DFT results

Within PET-OMat-S (machine-learned potential), the (001) surface of HoNiGe2 in Cmcm (4.1 Å film) is found to have a surface energy per unit area of 1.02 J/m².
Within PBEsol, a V_Al^{×} center (site 3 of 3) in Fe3Al5 in No. 123 (32-site supercell) is found to have a maximum displacement of a host atom from its unrelaxed position of 0.298 Å.